{"compound": "perovskite-phase BaZrO3 with Ce occupying 1 of the Zr sites in 8 formula units", "system": "stress-free, space group R-3, pseudocubic axes a ≤ b ≤ c, single domain at 0 K and fixed strain", "method": "DFT (PBEsol)", "remark": "the same calculation in r2SCAN+rVV10 missed its lab check", "lowest principal static permittivity": 49.8, "middle principal static permittivity": 49.8, "highest principal static permittivity": 72.0}